TaNbN2 in C2 / r2SCAN / electronic density of states near the Fermi level (within about 0.4 eV) 0.118 states/eV per atom
β-ruthenium tetraphosphide / r2SCAN / theoretical widest band gap in the vicinity of the Fermi level 1.307 eV / theoretical HOMO-LUMO gap 1.307 eV; vs expt.: band gap = 0.64 eV (h, triclinic, powder, 400 to 550 K, thermal gap, twice the resistivity activation energy, resistivity vs temperature)
Sb₂OS₂ (antimony oxysulfide) in P4/nmm, isolated sheet, 2 layers thick / revPBE+D3(BJ) / electron affinity 4.26 eV
Cs₂RbGa₉ in I4̄m2 / PET-OMat-S (machine-learned potential) / elastic-constant Debye temperature TD 226.3 K
LiAlS₂ (lithium aluminum disulfide) in P3m1, (112̄0) slab, d_slab = 5.6 Å / PBEsol / surface energy per unit area 0.36 J/m²
GeSb₂SeTe₃, isolated sheet / revTPSS (remark: doubtful) / IP 4.96 eV
TiV₄Si₃ in I4/mcm, (101) slab, d_slab = 4.2 Å / r2SCAN (remark: doubtful: it includes the strain energy of another functional's geometry) / surface energy per unit area 2.16 J/m²
ZrP₂ (zirconium diphosphide) in Pnma, Nb_Zr, 1 of 8 replaced / PBE / lattice parameter a 6.481 Å / cell parameter along the b axis 3.507 Å / unit cell dimension c 8.743 Å / ⟨dNN⟩ (dopant site, 9-fold coordination) 2.677 Å / per-atom volume change ΔV/V0 -1.418 %
fcc nickel, neutral Niᵢ, 27-site supercell, all Δμ = 0 relative to the elemental phases / SevenNet-0 (machine-learned potential) / ΔEf 4.74 eV
MoSTe in Cm, isolated sheet, 2 layers thick / rVV10 / mh* (harmonic average over directions) 2.344 mₑ
ordered Hf₀.₅Zr₀.₅Mo₂ in F4̄3m / WC / electronic density of states near the Fermi level (within about 0.4 eV) 0.593 states/eV per atom
RhSn in P213 / PBEsol (remark: doubtful) / electronic density of states near the Fermi level (within about 0.2 eV) 0.229 states/eV per atom
MgZn₂O₃ in P3m1, neutral Zn_Mg (site 1 of 2), 36-site supercell, all Δμ = 0 relative to the elemental phases / PBEsol / ΔEf 2.36 eV
Y2AlSi2 in C2/m, neutral Al-on-Y antisite, 35-atom cell, from the pure elements / PBE / ΔEf 2.82 eV
RuRhGa₂ in Fm3̄m / PBEsol / V/N 13.3 A^3/atom
CdMnTe₂ in P3̄m1, (112̄0) slab, d_slab = 8.1 Å / PBEsol (remark: doubtful) / electronic density of states near the Fermi level (within about 0.2 eV) 0.116 states/eV per atom / spin polarisation near the Fermi level 46.05 %
PbSe in Cmcm, sheet, 1 layer / PBE / electron affinity 3.08 eV; vs expt.: PbSe (Fm-3m): electron affinity = 4.2 eV
SiSn in F-43m, (110) surface, 4.3 Å film, hydrogen-capped / LDA / IP 4.98 eV
corundum-type indium(III) oxide, (0001) slab, d_slab = 14.6 Å / PBEsol / mean NN distance 2.098 Å / geometric slab thickness excluding atomic radii 12.34 Å / separation of the closest pair of atoms 1.993 Å
LaSH in P4/nmm / r2SCAN / lattice parameter a 4.071 Å / unit cell dimension c 6.605 Å / calculated density 5.217 g cm⁻³ / mean NN distance 2.655 Å / separation of the closest pair of atoms 2.499 Å
Hf₂TiCN₂ in P3m1, B_C, 1 of 4 replaced / PBE / electronic density of states near the Fermi level (within about 0.4 eV) 0.276 states/eV per atom
Sn4Se3S5 in Cm, sheet, 1 layer / PBE+D3(BJ) / mean NN distance 2.621 Å / thickness between the outermost atoms 3.282 Å / lattice parameter a 7.449 Å / cell parameter along the b axis 12.89 Å
Ge₂SiC in R3m, Al_Si, 1 of 7 replaced / LDA / electronic density of states near the Fermi level (within about 0.4 eV) 0.186 states/eV per atom
ordered TaAs₀.₇₅P₀.₂₅ in C2 / PET-OMat-S (machine-learned potential) / B0 181 GPa